tetragonal TiO$_2$ (titanium(IV) oxide) [P4$_2$/mnm], rutile-type, [001] uniaxial tension, all other stress components relaxed by r2SCAN (remark: past the first instability in r2SCAN) → transverse strain (perpendicular to the load and to [100], at 30% tensile strain) -7.2 %, transverse strain (perpendicular to the load and to [100], at 32.5% tensile strain) -7.4 %, transverse strain (perpendicular to the load and to [100], at 35% tensile strain) -7.7 %, transverse strain (perpendicular to the load and to [100], at 37.5% tensile strain) -7.9 %, transverse strain (perpendicular to the load and to [100], at 40% tensile strain) -8.0 %, transverse strain (perpendicular to the load and to [100], at 42.5% tensile strain) -8.2 %
Ga_As substitutional defect near the Al$_2$O$_3$/In$_{0.5}$Ga$_{0.5}$As(110) interface, 3.1 Å deep in In$_{0.5}$Ga$_{0.5}$As, measured from interface 1 (upper (110) face of In$_{0.5}$Ga$_{0.5}$As against Al$_2$O$_3$), 2 Ga + 2 In neighbours by HISS (remark: one site in one model; one charge is only metastable; the same calculation in HSE06 missed its lab check) → transition level above valence band of In0.5Ga0.5As (+1/0) -0.01 eV, transition level above valence band of In0.5Ga0.5As (0/-1) 0.89 eV, transition level above valence band of In0.5Ga0.5As (0/-2) 0.90 eV, transition level above valence band of In0.5Ga0.5As (-1/-2) 0.90 eV
amorphous indium gallium zinc oxide with an atomic ratio of In:Ga:Zn = 3:2:1, O vacancy holding one H (charge +1) by r2SCAN (remark: not checked against measurements; a learned potential made the glass; with the core hole its sign may differ; some sites include a lasting rearrangement of the glass) → scatter (1σ) of the initial-state O 1s binding-energy shift (among 25 sites, each averaged over the O within 4 Å of the defect, relative to the same atoms without it) 0.09 eV
a-In-Zn-O (cation ratio In:Zn = 1:1), O atom (bonded to 2 In and 2 Zn; 2.92 Å from the defect) at interstitial H (charge +1; as a hydroxyl; nearest metals Zn at 2.5 Å, Zn at 2.6 Å, Zn at 2.6 Å, In at 2.6 Å and In at 2.8 Å) by HSE06 on r2SCAN geometries (remark: such values missed their lab check; a learned potential made the glass) → quadrupole coupling C_Q of ¹⁷O -2.14 MHz
amorphous In2O3, reaction In-O + H2 → In-H + H-O of one molecule with one In-O bond, at one 2.13 Å bond picked for a low transition state, with the attacked In bonded to 5 O, and the leaving O to 4 In at angles of 102°, 112° and 141° to the bond by r2SCAN on r2SCAN+rVV10 geometries (remark: not checked against measurements; a learned potential made the glass; other bonds change too; the search is unsure in glasses with a metal; includes a lasting rearrangement of the glass) → energy of the molecule beside the bond before it reacts (relative to the free gas and the empty glass) 0.93 eV
amorphous indium gallium zinc oxide with an atomic ratio of In:Ga:Zn = 2:1:1, In atom (with a share of the trapped electrons; neighbours O at 2.19, 2.20 and 2.26 Å; nearest metal Zn at 2.61 Å; 2.71 Å from the defect) at interstitial H (charge -1; as a hydroxyl; nearest metals Ga at 2.4 Å, In at 2.5 Å, Ga at 2.7 Å, Zn at 2.7 Å and In at 2.7 Å) by r2SCAN (remark: a learned potential made the glass; metals trap two of the electrons, and in HSE06 such forms are almost never as stable as charge +1; includes a lasting rearrangement of the glass) → gain of s electrons in the atom's sphere (relative to the same atom without the defect) 0.21
ligand-exchange pathway from TiH$_3$Cl + SiH$_4$ to TiH$_4$ + SiH$_3$Cl in the gas phase by PW6B95-D3(BJ)//ωB97X-D3(BJ) (remark: not checked against measurements) → reaction enthalpy at 298 K 130.0 kJ/mol
amorphous indium gallium zinc oxide with an atomic ratio of In:Ga:Zn = 10:1:1, In atom (with a share of the trapped electrons; neighbours O at 2.07, 2.13 and 2.13 Å; H at 2.34 Å; nearest metal In at 2.97 Å; 1.66 Å from the defect) at an O vacancy with one H 3.6 Å away (charge -1; as H on metal; the missing O was bonded to 3 In and 1 Zn; the metals nearest to the vacant site are In at 1.7 Å, In at 2.0 Å, In at 2.3 Å, In at 3.5 Å and In at 3.9 Å) by r2SCAN (remark: a learned potential made the glass; it may ionize in a larger cell; metals trap two of the electrons, and in HSE06 such forms are almost never as stable as charge +1) → gain of s electrons in the atom's sphere (relative to the same atom without the defect) 0.06
W(110) + 0.5 ML O (2×1, 3-fold hollow) + 3.5 Cl(ads) per nm², A = 1.13 nm² per surface cell by rev-vdW-DF2//r2SCAN+rVV10 (remark: r2SCAN+rVV10 missed its lab check on level shifts) → work function 5.14 eV, change in work function from the unmodified surface -0.12 eV
in-plane migration of the substitutional Co plus Ru-site vacancy pair along the Σ3 (111)[1-10] symmetric tilt boundary of RuAl with the CsCl structure by r2SCAN (remark: not checked against measurements) → segregation energy from the same defect in bulk RuAl (negative if bound) -0.80 eV
amorphous InGaZnO4, O atom (bonded to 2 Ga and 1 Zn; 3.18 Å from the defect) at an O vacancy with one H 4.0 Å away (charge -1; as H on metal; the missing O was bonded to 1 In, 1 Ga and 1 Zn; the metals nearest to the vacant site are Ga at 1.4 Å, In at 1.7 Å, Zn at 2.2 Å, Zn at 3.3 Å and In at 3.5 Å) by HSE06 on r2SCAN geometries (remark: such values missed their lab check; a learned potential made the glass; metals trap two of the electrons, and in HSE06 such forms are almost never as stable as charge +1) → quadrupole coupling C_Q of ¹⁷O 4.08 MHz
SiH$_2$Br$_2$ on a tetragonal MoSi$_2$(110) surface terminated by both Mo and Si atoms by detailed balance with unit sticking on optB88-vdW//rev-vdW-DF2 (remark: the same calculation in rev-vdW-DF2 missed its lab check on binding energies; some starts fell apart, so it may be short-lived) → log10 of the desorption rate constant in s⁻¹ (200 °C) -4.9, log10 of the desorption rate constant in s⁻¹ (300 °C) -1.2, log10 of the desorption rate constant in s⁻¹ (400 °C) 1.4
Co diffusion along the coincidence interface of Rh(111) with Ti-terminated TiN(111), matched at 16:13 surface cells, rotated by 13.9°, TiN strained by -0.4% and -0.4% by r2SCAN (remark: this method missed its lab check; an idealized interface) → migration barrier of the pair of substitutional Co and a vacancy on Rh sites (along [-101]) 1.73 eV, migration barrier of the pair of substitutional Co and a vacancy on Rh sites (along [1-21]) 1.73 eV
one F atom replacing one O atom in amorphous Ga-Zn oxide (Ga:Zn atomic ratio 1:2), in place of an O atom that had two Ga neighbors at 1.86 and 1.88 Å and one Zn neighbor at 1.96 Å by HSE06 (relaxed in HSE06) (remark: a learned potential made the glass; not checked against measurements; one site in one model) → reaction energy of filling the O vacancy (negative if favourable) (from ½F2, charge 0 when empty and +1 when filled, Fermi level at the conduction band minimum) -4.22 eV, reaction energy of filling the O vacancy (negative if favourable) (from ½F2, charge +2 when empty and +1 when filled, Fermi level at the conduction band minimum) -5.31 eV
AlH(CH$_3$) on Al/Ir-terminated IrAl(110) with 7.8 preadsorbed Cl atoms/nm², lateral cell area: 1.02 nm² by rev-vdW-DF2 (remark: this method missed its lab check on clean surfaces; the layer rearranges into a higher form than its reference, and a lower one may exist; a bond is so stretched that an adsorbate may be little more than its pieces) → change in adsorption energy from the clean surface (positive if weaker) 0.28 eV
NH$_2$NH adsorbed on the Mo(321) surface precovered with 6.3 × 10^14 I atoms/cm², lateral cell area: 1.11 nm² by r2SCAN+rVV10//rev-vdW-DF2 (remark: the same calculation in rev-vdW-DF2 missed its lab check on clean surfaces) → formation energy (against NH3(g) and H2(g)) 0.33 eV, change in adsorption energy from the clean surface (positive if weaker) 0.68 eV
interstitial O near the interface of orthorhombic Hf0.5Zr0.5O2(100) on amorphous SiO2, 1.0 Å into the amorphous SiO2 from interface 2, bonded to 1 O at charge +2, bonded to 1 Hf + 1 Si at charge -2, Fermi level at the VBM of orthorhombic Hf0.5Zr0.5O2, against O2 molecules by HSE06 (remark: one site in one model; not checked against measurements) → formation energy (charge 0) 1.00 eV
chlorinated α-Al$_2$O$_3$ (0001), terminal Cl at 5.1 nm⁻², bridging OH at 5.1 nm⁻², Hf atom (in C9H24HfN3; bonded to 3 N, and to 2 Cl and O of the surface) of the adsorbed product of the step O-H* + Hf(NEtMe)4 → O-Hf(NEtMe)3* + HNEtMe, at a coverage of 0.73/nm² by r2SCAN+rVV10 (remark: the product may have lower forms) → shortest bond length Hf-N 1.99 Å, longest bond length Hf-N 2.33 Å, bond length Hf-Cl (to the surface) 2.48 Å, bond length Hf-O (to the surface) 2.55 Å, height above the adsorbate-free surface's top heavy atom 0.0 Å
[Hg(C$_3$H$_3$O$_4$)(H$_2$O)$_4$]⁺(aq), trigonal bipyramidal, singlet, ligand bound by 1 carboxyl O, protonated at carboxyl O; ligand, in any protonation state: malonate by B3LYP-D4/C-PCM with 12 explicit outer waters → mean bond length from Hg to the ligand's carboxyl O 2.196 Å, mean bond length from Hg to water 2.453 Å, number of hydrogen bonds donated to the outer waters 8, number of hydrogen bonds accepted from the outer waters 7
gaseous SiHCl2Br, name: bromodichlorosilane by binary-encounter-Bethe (BEB) theory on G0W0 levels//ωB97X-D3(BJ) (remark: not checked against measurements) → total electron-impact ionization cross section at 12 eV 0.140 Å², total electron-impact ionization cross section at 15 eV 1.84 Å², total electron-impact ionization cross section at 20 eV 5.44 Å², total electron-impact ionization cross section at 30 eV 10.1 Å², total electron-impact ionization cross section at 50 eV 13.5 Å², total electron-impact ionization cross section at 70 eV 13.9 Å²
layered hexagonal (held flat) Zn0.67Mg0.33O with La on 12.5% of the cation sites and compensating vacancies on 6.25% of the cation sites, stress-free, one quasi-random Zn23Mg16La6O48 cell by r2SCAN+rVV10 → effective coordination number of Zn 4.1, mean bond length of Zn 2.016 Å, effective coordination number of Mg 4.5, mean bond length of Mg 2.033 Å, effective coordination number of La 4.9, mean bond length of La 2.343 Å
the gas-phase dissociative electron attachment e⁻ + Sc(NMe2)2(OH) → Sc(NMe2)(OH) + NMe2⁻ by PBE0-D3(BJ)//ωB97X-D3(BJ) (remark: not checked against measurements) → thermochemical threshold energy at 0 K 3.17 eV
amorphous Ga-Zn oxide (Ga:Zn = 2:1), O atom (bonded to 2 Ga and 2 Zn; 3.93 Å from the defect) at interstitial H (charge +1; as a hydroxyl; nearest metals Zn at 2.4 Å, Zn at 2.5 Å, Ga at 2.6 Å, Zn at 2.7 Å and Ga at 3.0 Å) by LAK on r2SCAN geometries (remark: such values missed their lab check; a learned potential made the glass; includes a lasting rearrangement of the glass) → quadrupole coupling C_Q of ¹⁷O -2.61 MHz
surface reaction Al(CH$_3$)$_2$Cl_ads → Al(CH$_3$)Cl_ads + CH$_3$_ads over Rh(100) by harmonic transition-state theory on optB88-vdW//rev-vdW-DF2 (remark: the same calculation in rev-vdW-DF2 missed its lab check on barriers; it probably has a faster way to split; the saddle is mainly another motion than the bond's breaking) → log10 of the forward rate constant in s⁻¹ (200 °C) 12.6, log10 of the forward rate constant in s⁻¹ (300 °C) 12.6, log10 of the forward rate constant in s⁻¹ (400 °C) 12.6, log10 of the backward rate constant in s⁻¹ (300 °C, per site at unit coverages) 8.9, log10 of the reaction probability per collision from the gas (300 °C) 0.0
amorphous indium gallium zinc oxide with an atomic ratio of In:Ga:Zn = 2:1:3, O atom (bonded to 2 In and 2 Zn; 2.97 Å from the defect) at an O vacancy (charge 0; the missing O was bonded to 1 In, 1 Ga and 1 Zn; nearest metals Ga at 1.7 Å, Zn at 1.7 Å, In at 2.2 Å, In at 3.0 Å and Zn at 3.3 Å) by HSE06 on r2SCAN geometries (remark: such values missed their lab check; a learned potential made the glass) → quadrupole coupling C_Q of ¹⁷O 3.07 MHz
amorphous Ga-Zn oxide (Ga:Zn = 5:1), O atom (bonded to 3 Ga; 2.96 Å from the defect) at an O vacancy (charge +2; the missing O was bonded to 3 Ga; nearest metals Ga at 1.9 Å, Ga at 2.6 Å, Ga at 2.8 Å, Ga at 3.0 Å and Ga at 3.0 Å) by r2SCAN (remark: not checked against measurements; a learned potential made the glass; includes a lasting rearrangement of the glass; without the cell's charged background, about 0.2 eV higher per unit of positive charge; with the core hole its sign may differ) → initial-state O 1s binding-energy shift (relative to its element's mean in the defect-free film) 0.33 eV, initial-state O 1s binding-energy shift (relative to the same atom without the defect) -0.14 eV
one N atom replacing one O atom in amorphous Ga-Zn oxide (Ga:Zn atomic ratio 1:1), in place of an O atom that had two Ga neighbors at 1.85 and 1.89 Å and one Zn neighbor at 1.97 Å by HISS (remark: a learned potential made the glass; not checked against measurements, and a related check on crystals missed; a single hole may be bound too weakly; one site in one model) → transition level below conduction band (+1/0) 2.17 eV, transition level above valence band (+1/0) 1.58 eV
amorphous indium gallium zinc oxide with an atomic ratio of In:Ga:Zn = 2:3:1, O atom (bonded to 2 In and 1 Ga; 3.88 Å from the defect) at interstitial H (charge +1; as a hydroxyl; nearest metals Ga at 2.4 Å, In at 2.5 Å, Ga at 2.5 Å, Ga at 2.8 Å and Ga at 3.0 Å) by r2SCAN (remark: not checked against measurements; a learned potential made the glass; includes a lasting rearrangement of the glass; without the cell's charged background, about 0.2 eV higher per unit of positive charge; with the core hole its sign may differ) → initial-state O 1s binding-energy shift (relative to its element's mean in the defect-free film) 0.12 eV, initial-state O 1s binding-energy shift (relative to the same atom without the defect) 0.31 eV
polar Pca2_1 ZrO$_2$(001) slab between the (110) faces of two molybdenum electrodes shorted together, 8 cation planes thick, bcc Mo strained to fit the film, abrupt single-domain model, polarization counted from cubic fluorite, with 1/2 N added for each outermost cation at its top interface, polarized toward the top interface by RPBE on r2SCAN+rVV10 geometries (remark: not checked against measurements) → out-of-plane electric field in the film (negative if it opposes the polarization) -2.6 MV/cm
β-Si$_3$N$_4$(10-10) with surface densities of 4.5 nm⁻² for NH$_2$ and 4.5 nm⁻² for NH, band of the scissor of NH2 bonded to Si (the lower in wavenumber of 2 such; one mode per cell) at the reacting site after the step N-H* + Hf(NMe2)4 → N-Hf(NMe2)3* + HNMe2, A$_{cell}$ = 1.3 nm² by PBEsol (remark: not checked against measurements; the product may have lower forms; rough, from few k-points) → infrared intensity (per cell, summed over both in-plane directions) 5.4 km/mol
hexagonal lanthanum sesquioxide, complex of a germanium dopant on a lanthanum site and a hafnium dopant on a lanthanum site, ground-state configuration in each charge state by HSE06 (remark: not checked against measurements) → change in formation energy at a hydrostatic volume change of -1.5% (charge +2, Fermi level at the valence band top) -55 meV, change in formation energy at a hydrostatic volume change of +1.5% (charge +2, Fermi level at the valence band top) 27 meV, change in formation energy at -2% biaxial strain in the (001) plane (charge +2, Fermi level at the valence band top) -723 meV, change in formation energy at +2% biaxial strain in the (001) plane (charge +2, Fermi level at the valence band top) 683 meV, change in formation energy at -1% strain under uniaxial stress along [100] in the most favourable orientation (charge +2, Fermi level at the valence band top) 3 meV, change in formation energy at +1% strain under uniaxial stress along [100] in the most favourable orientation (charge +2, Fermi level at the valence band top) 78 meV
low-k organosilicate cluster model Si(CH$_3$)$_2$O(SiH$_2$O)$_3$ (ring), Si-O bond of Si(CH$_3$)$_2$-O, aqueous cleavage by HF, 3 additional explicit H₂O, etchant at 1 mol L⁻¹, associative reaction path by PBE0-D3(BJ)/SMD//B3LYP-D4 (remark: this method missed its lab check; in ωB97M-V/SMD it lies below a neighboring minimum, so is no barrier from that side) → Gibbs energy of the first transition state relative to the separated reactants (Si-F forms and 2 H transfers, 25 °C) 96.2 kJ/mol, Gibbs energy of the second transition state relative to the separated reactants (Si-O breaks and 2 H transfers, 25 °C) 90.0 kJ/mol